Q: What does optB86b-vdW give for tetradymite-type Sb2Te2Se?
A: The density is 6.22 g/cm³ and the energy above competing phases is -10 meV/atom.

Task: estimate the r2SCAN+rVV10 result for Sc5Sn3 in P6_3/mcm, No. 193.
Answer: density 5.20 g/cm³, cohesive energy 4.72 eV/atom and states at Fermi level 0.617 per eV per atom

Q: What does r2SCAN give for Hf6CN2 in P-31m, No. 162?
A: The density is 12.98 g/cm³, the energy above competing phases is 19 meV/atom, the cohesive energy is 7.31 eV/atom and the states at Fermi level is 0.81 per eV per atom.

Task: estimate the r2SCAN+rVV10 result for Ag3Sn4Se8 in C2/m, No. 12.
Answer: density 6.61 g/cm³, energy above competing phases 39 meV/atom, cohesive energy 3.33 eV/atom and states at Fermi level 0.33 per eV per atom

Measurements on PdSe (P42/m) find a density of 7.8 g/cm³.
Q: What does r2SCAN+rVV10 give for PdSe in P4_2/m, No. 84?
A: The density is 7.78 g/cm³, the energy above competing phases is -15 meV/atom and the cohesive energy is 3.95 eV/atom.

Task: estimate the r2SCAN result for Cu15Zn4In in P4/mmm, No. 123.
Answer: density 8.98 g/cm³, energy above competing phases 15 meV/atom, cohesive energy 3.39 eV/atom and states at Fermi level 0.27 per eV per atom

Experiment gives Si3N4 (P63/m) a density of 3.21 g/cm³ (ceramic, 298 K, hot-pressed with 1% MgO, buoyancy). Experiment gives Si3N4 (α, P31c) a cohesive energy of 3993.2 kJ/mol.
Task: estimate the r2SCAN result for β-Si3N4.
Answer: density 3.20 g/cm³, energy above competing phases -500 meV/atom and cohesive energy 6.02 eV/atom

Task: estimate the r2SCAN result for CaHf4N6 in Cmcm, No. 63.
Answer: density 10.00 g/cm³, energy above competing phases -13 meV/atom and cohesive energy 6.98 eV/atom